First-principles data

formula  system  method  remark  total electron-impact ionization cross section at 100 eV [Å²]  total electron-impact ionization cross section at 200 eV [Å²]  total electron-impact ionization cross section at 500 eV [Å²]  total electron-impact ionization cross section at 1000 eV [Å²]
gaseous CH3CCl3  name: 1,1,1-trichloroethane  binary-encounter-Bethe (BEB) theory on Hartree-Fock orbitals with an ωB97M-V threshold  not checked against measurements  13.0  10.3  5.94  3.58
gaseous TaF5(PMe3)  name: pentafluoro(trimethylphosphine)tantalum  binary-encounter-Bethe (BEB) theory on Hartree-Fock orbitals with an ωB97M-V threshold  not checked against measurements; Hartree-Fock's electronic state may differ from DFT's  18.2  15.8  10.0  6.25
gaseous TaF5(AsH3)  name: (arsine)pentafluorotantalum  binary-encounter-Bethe (BEB) theory on Hartree-Fock orbitals with an ωB97M-V threshold  not checked against measurements; Hartree-Fock's electronic state may differ from DFT's  11.7  10.5  6.78  4.29
gaseous AlEtCl2  name: dichloro(ethyl)aluminium  binary-encounter-Bethe (BEB) theory on Hartree-Fock orbitals with an ωB97M-V threshold  not checked against measurements  13.6  10.5  6.02  3.61
gaseous SO2(OH)  name: hydroxodioxosulfur  binary-encounter-Bethe (BEB) theory on Hartree-Fock orbitals with an ωB97M-V threshold  not checked against measurements  6.42  5.64  3.57  2.23
gaseous ZnHBr  name: bromohydridozinc  binary-encounter-Bethe (BEB) theory on Hartree-Fock orbitals with an ωB97M-V threshold  not checked against measurements  7.09  5.62  3.45  2.18
gaseous Si(O)H2  name: dihydridooxosilicon  binary-encounter-Bethe (BEB) theory on Hartree-Fock orbitals with an ωB97M-V threshold  not checked against measurements  5.11  4.10  2.42  1.47
gaseous ZnBr2  name: zinc dibromide  binary-encounter-Bethe (BEB) theory on Hartree-Fock orbitals with an ωB97M-V threshold  not checked against measurements  9.95  7.77  4.66  2.89
gaseous RuHF2  name: difluorohydridoruthenium  binary-encounter-Bethe (BEB) theory on Hartree-Fock orbitals with an ωB97M-V threshold  not checked against measurements; Hartree-Fock's electronic state may differ from DFT's  6.53  5.88  3.83  2.43
gaseous InF3(NHMe2)  name: (dimethylamine)trifluoroindium  binary-encounter-Bethe (BEB) theory on Hartree-Fock orbitals with an ωB97M-V threshold  not checked against measurements  13.1  11.7  7.58  4.79
gaseous LuBr3  name: lutetium tribromide  binary-encounter-Bethe (BEB) theory on Hartree-Fock orbitals with an ωB97M-V threshold  not checked against measurements; Hartree-Fock's electronic state may differ from DFT's  14.3  11.1  6.59  4.12
gaseous RhFCl2  name: dichlorofluororhodium  binary-encounter-Bethe (BEB) theory on Hartree-Fock orbitals with an ωB97M-V threshold  not checked against measurements; Hartree-Fock's electronic state may differ from DFT's  10.7  8.92  5.47  3.38
gaseous RhF2(OH)  name: difluoro(hydroxo)rhodium  binary-encounter-Bethe (BEB) theory on Hartree-Fock orbitals with an ωB97M-V threshold  not checked against measurements; Hartree-Fock's electronic state may differ from DFT's  7.67  7.02  4.63  2.95
gaseous VO(OMe)3  name: trimethoxooxovanadium  binary-encounter-Bethe (BEB) theory on Hartree-Fock orbitals with an ωB97M-V threshold  not checked against measurements; Hartree-Fock's electronic state may differ from DFT's  16.4  14.0  8.68  5.38
gaseous TaF4(NHMe)  name: tetrafluoro(methylamido)tantalum  binary-encounter-Bethe (BEB) theory on Hartree-Fock orbitals with an ωB97M-V threshold  not checked against measurements; Hartree-Fock's electronic state may differ from DFT's  11.4  10.2  6.64  4.20
gaseous Al(OAc)3  name: tris(acetato)aluminium  binary-encounter-Bethe (BEB) theory on Hartree-Fock orbitals with an ωB97M-V threshold  not checked against measurements  21.9  18.6  11.5  7.12